crystal  symmetry  case  method  remark  result
MgHg2CdTe4  I-42m  self-trapped hole  r2SCAN+rVV10  no self-trapped carrier was found  trapping energy 0.00 eV
Cu₂O₄Sc (111̄) surface  C2/c  top layer O, then O and 3 Cu, from the bulk band edges  HSE06  -  electron affinity 6.4 eV
RhSbSe  P213  O on Se's site, in the growth that favours it most  r2SCAN with HSE06 band edges  -  formation energy with Fermi level at valence band top (charge 0) 1.24 eV
Zn4Ta2O9  P-3c1  (10-11) surface, ending in O (out of 3 O) over Zn (out of Zn2Ta), O, 2 O, ZnTa (out of Zn2Ta), 2 O (out of 3 O) and Zn2Ta, from the bulk band edges  r²SCAN  -  ionization energy 7.1 eV
zircon-type hafnium silicate  -  Y_Hf–Al_Si center  HSE06  the host may rearrange around Al_Si–Y_Hf(+1)  metastable transition level above valence band (+1/0) 0.50 eV; metastable transition level below conduction band (+1/0) 6.74 eV
tetragonal strontium titanate  -  La diffusing interstitially, triply positive  r²SCAN  In r2SCAN a form with the displaced host atom further from the guest, or the host further rearranged, lies up to 0.8 eV below the lowest compact form  migration barrier (in all three dimensions) 1.70 eV
MgCdTe2  I-42d  (001) surface, ending in Cd (out of MgCd) over 2 Te, from the bulk band edges  HSE06  -  ionization energy 5.9 eV
tetragonal CoSe  P4/nmm  (001) surface, ending in Se over 2 Co  r2SCAN+rVV10  -  cleavage energy 30.5 meV/Å²; tensile surface stress averaged over directions 0.1 N/m
dibarium trisilicate (100) surface  P2₁  top layer O, then Ba, from the bulk band edges  HSE06  -  electron affinity 0.9 eV
AlLa₃S₇Ti (112̄0) surface  P6₃  top layer La, then LaS₂  r²SCAN  -  moment within spheres of topmost atoms (Ti) 1.19 μB
GaSe  P-6m2  S on Se's site, site 2g at 0 0 0.35, in the growth that favours it most  r2SCAN+rVV10 with HSE06 band edges  -  formation energy with Fermi level in mid gap 0.05 eV
GaAlSb2  P-4m2  (001) surface, ending in half a plane of Ga over Sb  r2SCAN+rVV10  -  surface energy 0.8 J/m²
Sr6BiFe(BO3)6  R-3  -  r2SCAN+U  -  formation energy -2.9 eV per atom
AsCoNb (100) surface  Pnma  top layer Nb, then Co  r²SCAN  -  tensile surface stress averaged over directions -0.6 N/m
Zn₀.₈₇₅Pt₀.₁₂₅O  P6₃mc  configurationally random alloy  r²SCAN  The cell didn't keep the structure that is given, since its atoms moved up to 1.1 Å from their sites, so its values are those of a distorted form  volume 12 Å³ per atom
GaNiTa (100) surface  F4̄3m  top layer TaGa, then Ni, from the bulk band edges  r²SCAN  -  electron affinity 4.2 eV
Al₃GaSb₄  P4̄3m  Mg_Ga  DD-RSH-CAM  -  transition level above valence band (0/-1) 0.04 eV; transition level below conduction band (0/-1) 1.19 eV
BaCuSi4O10  P4/ncc  (001) surface, ending in half a plane of Ba over CuO4, from the bulk band edges  HSE06  -  electron affinity 0.4 eV
Nb₁₁Ta (001) surface  Immm  top layer 4 Nb, then TaNb₃  r²SCAN  -  surface energy 2.4 J/m²
Ga₂GeO₅  Cmcm  Gaᵢ, in the growth regime where the defect forms most readily  r2SCAN with HSE06 band edges  further charges may be stable  formation energy with Fermi level in mid gap -0.33 eV
CuGa3As2Te2  P-4m2  Cu on Ga's site, site 1d at 0 0 0.5  HSE06  further charges may be stable  transition level above valence band (0/-1) 0.04 eV; transition level below conduction band (0/-1) 0.90 eV; transition level above valence band (-1/-2) 0.14 eV; transition level below conduction band (-1/-2) 0.79 eV
zinc blende GeSi  -  Fᵢ–Fᵢ center, ordered alloy  HSE06  F_i–F_i(0) can rearrange into a lower defect; F_i can rearrange into a lower defect  binding energy (positive if they attract) (Fermi level at mid-gap) 0.81 eV; binding energy (positive if they attract) (Fermi level at the conduction band's bottom) -0.29 eV; binding energy (positive if they attract) (between neutral defects) 1.90 eV
YSc3Se6  P21/m  Mg on Sc's site, site 2e at 0.17 0.25 0.6  HSE06  -  transition level above valence band (0/-1) 0.03 eV; transition level below conduction band (0/-1) 1.14 eV
Ba3SnO  Imma  (101) surface, ending in half a plane of Ba over Ba2O2  r2SCAN+rVV10  -  work function 2.3 eV
monoclinic hafnium oxide  P2₁/c  V_O–Ca_Hf center  HSE06  the host may rearrange around Ca_Hf–v_O(+2); a lower state of Ca_Hf–v_O(+2) may be missing; the host may rearrange around Ca_Hf(0)  binding energy (positive if they attract) (Fermi level at the host's own trapped hole's level) 0.88 eV
ClIOPa  R3m  -  r2SCAN+rVV10  -  exfoliation energy 15.9 meV/Å²; exfoliation energy 51 meV/atom; layer step in vacuum level 0.48 eV; layer net moment 1 μB per formula unit
wurtzite GaN  P63mc  Fe on Ga's site next to Sn on Ga's site  HSE06  -  binding energy (positive if they attract) (Fermi level at the valence band's top) 0.01 eV; binding energy (positive if they attract) (Fermi level at mid-gap) 0.01 eV; binding energy (positive if they attract) (Fermi level at the conduction band's bottom) 0.52 eV; binding energy (positive if they attract) (between neutral defects) 0.96 eV
β-Mo₂NdO₈Rb  -  Oᵢ  HSE06  4f levels left out  transition level above valence band (+2/+1) 1.26 eV; transition level below conduction band (+2/+1) 3.87 eV; transition level above valence band (+1/0) 1.45 eV; transition level below conduction band (+1/0) 3.68 eV; transition level above valence band (0/-2) 3.21 eV; transition level below conduction band (0/-2) 1.92 eV
Ba₂SeTe (101̄1) surface  R3̄m  top layer a half layer of Te, then Ba  r2SCAN+rVV10  -  filled surface states above valence top 0.43 eV; tensile surface stress averaged over directions 0.1 N/m
Ag₂Al₂S₃Se  C2  V_Al  r2SCAN with HSE06 band edges  -  transition level above valence band (+3/+2) 0.09 eV; transition level below conduction band (+3/+2) 2.83 eV; transition level above valence band (+2/+1) 0.25 eV; transition level below conduction band (+2/+1) 2.66 eV; transition level above valence band (+1/0) 0.84 eV; transition level below conduction band (+1/0) 2.08 eV
Eu₅S₁₂Zr₃  P6̄2m  neutral V_S, sulfur-rich environment, lattice site 3f at (x, y, z) = (0.53, 0, 0)  r²SCAN  -  unrelaxed formation energy 3.16 eV; change of net moment 2 μB
potassium hydrogen oxalate (102̄) surface  P2₁/c  top layer K, then HCO₃, from the bulk band edges  HSE06  -  electron affinity 2.4 eV